Simulation summary

Compound & Space group & Functional & Remark & Energy of mixing from Se and Te in the P3121 structure [meV/atom] \\
\hline
monoclinic TeSe2 & C2, #5 & r2SCAN+rVV10 & doubtful: it includes the strain energy of another functional's geometry & -14.07 \\